Simulation summary

hydrogen interstitial (H_i) in a-In-Ga-Zn-O with In:Ga:Zn = 1:3:2, N = 168 atoms, sample 8, EF − E_CBM = 0, with respect to ½H2 by DD-PBE0 (remark: a learned potential made the glass; not checked against measurements; includes a lasting rearrangement of the glass) → E_form at the most stable site (OH beside 2 trapped e⁻, q = -1) -1.11 eV
vacant O site in low-density amorphous InGaZnO4 (mass density 5.53 g/cm³), N = 168 atoms, sample 6, EF − E_CBM = 0, with respect to ½O2 by HISS (remark: a learned potential made the glass; not checked against measurements) → formation energy E^f[X^q] of the lowest-energy site, q = 0 2.50 eV
hydrogen interstitial (H_i) in a-In-Ga-Zn-O with In:Ga:Zn = 2:1:1, N = 171 atoms, sample 8, EF − E_CBM = 0, with respect to ½H2 by HISS (remark: a learned potential made the glass; not checked against measurements; includes a lasting rearrangement of the glass) → E_form at the most stable site (OH beside 2 trapped e⁻, q = -1) -0.28 eV
O-vacancy defect in an a-In-Zn-O film composition of In:Zn = 1:3 (atomic), sample-averaged, EF = CBM, ½O2 reference by r2SCAN (remark: a learned potential made the glass; not checked against measurements) → formation energy E^f[X^q] of the lowest-energy site, q = +2 1.53 eV, formation energy E^f[X^q] of the lowest-energy site, q = 0 2.69 eV
O-vacancy defect in an a-In-Ga-O film composition of In:Ga = 1:2 (atomic), N = 180 atoms, sample 3, EF − E_CBM = 0, with respect to ½O2 by HSE06 (relaxed in HSE06) (remark: a learned potential made the glass; not checked against measurements) → formation energy E^f[X^q] of the lowest-energy site, q = +2 2.59 eV, formation energy E^f[X^q] of the lowest-energy site, q = 0 2.81 eV
missing oxygen atom in amorphous In-Ga-Zn oxide with In, Ga and Zn in the atomic ratio 1:1:4, N = 156 atoms, sample 4, EF − E_CBM = 0, with respect to ½O2 by r2SCAN (remark: a learned potential made the glass; not checked against measurements; corrected for the glass's own relaxation) → formation energy E^f[X^q] of the lowest-energy site, q = +2 2.17 eV, formation energy E^f[X^q] of the lowest-energy site, q = 0 2.68 eV
missing oxygen atom in amorphous In-Ga-Zn oxide with In, Ga and Zn in the atomic ratio 4:1:1, N = 174 atoms, sample 3, EF − E_CBM = 0, with respect to ½O2 by r2SCAN (remark: a learned potential made the glass; not checked against measurements) → formation energy E^f[X^q] of the lowest-energy site, q = +2 1.72 eV
hydrogen interstitial (H_i) in a-In-Ga-Zn-O with In:Ga:Zn = 2:1:2, N = 161 atoms, sample 4, EF − E_CBM = 0, with respect to ½H2 by r2SCAN (remark: a learned potential made the glass; not checked against measurements) → formation energy at the most stable site in charge state -1 (hydride only at charge -1) 1.00 eV
an O vacancy in amorphous In-Ga-Zn oxide (In:Ga:Zn = 3:2:1), 174-atom sample no. 1, Fermi level at the conduction band minimum, against ½O2 by HSE06 (remark: a learned potential made the glass; not checked against measurements) → formation energy E^f[X^q] of the lowest-energy site, q = +2 2.05 eV, formation energy E^f[X^q] of the lowest-energy site, q = 0 2.33 eV
O-vacancy defect in an a-Ga-Zn-O film composition of Ga:Zn = 1:1 (atomic), N = 162 atoms, sample 2, EF − E_CBM = 0, with respect to ½O2 by HSE06 (remark: a learned potential made the glass; not checked against measurements) → formation energy E^f[X^q] of the lowest-energy site, q = +2 2.68 eV, formation energy E^f[X^q] of the lowest-energy site, q = 0 3.00 eV
hydrogen interstitial (H_i) in a-In-Ga-Zn-O with In:Ga:Zn = 2:2:1, N = 168 atoms, sample 1, EF − E_CBM = 0, with respect to ½H2 by HSE06 (remark: a learned potential made the glass; not checked against measurements) → formation energy E^f[X^q] of the lowest-energy site, q = +1 -0.95 eV, formation energy at the most stable site in charge state -1 (hydride only at charge -1) 0.86 eV
missing oxygen atom in amorphous In-Ga-Zn oxide with In, Ga and Zn in the atomic ratio 1:4:1, N = 174 atoms, sample 1, EF − E_CBM = 0, with respect to ½O2 by DD-PBE0 (remark: a learned potential made the glass; not checked against measurements) → formation energy E^f[X^q] of the lowest-energy site, q = +2 3.07 eV
hydrogen interstitial (H_i) in a-In-Ga-Zn-O with In:Ga:Zn = 4:2:3, N = 168 atoms, sample 3, EF − E_CBM = 0, with respect to ½H2 by HISS (remark: a learned potential made the glass; not checked against measurements) → formation energy E^f[X^q] of the lowest-energy site, q = +1 -1.03 eV, formation energy at the most stable site in charge state -1 (hydride only at charge -1) -0.54 eV
hydrogen interstitial defect in a-In-Ga-O, In/Ga = 2/1, N = 180 atoms, sample 5, EF − E_CBM = 0, with respect to ½H2 by HSE06 (remark: a learned potential made the glass; not checked against measurements) → formation energy E^f[X^q] of the lowest-energy site, q = +1 -1.21 eV, formation energy at the most stable site in charge state -1 (hydride only at charge -1) 0.86 eV
O-vacancy defect in an a-Ga-Zn-O film composition of Ga:Zn = 2:1 (atomic), N = 168 atoms, sample 5, EF − E_CBM = 0, with respect to ½O2 by HSE06 (relaxed in HSE06) (remark: a learned potential made the glass; not checked against measurements; corrected for the glass's own relaxation) → formation energy E^f[X^q] of the lowest-energy site, q = 0 2.87 eV
interstitial H in amorphous In-Ga-Zn oxide (In:Ga:Zn = 5:1:3), 168-atom sample no. 3, Fermi level at the conduction band minimum, against ½H2 by HSE06 (remark: a learned potential made the glass; not checked against measurements) → formation energy E^f[X^q] of the lowest-energy site, q = +1 -1.41 eV, formation energy at the most stable site in charge state -1 (hydride only at charge -1) 1.22 eV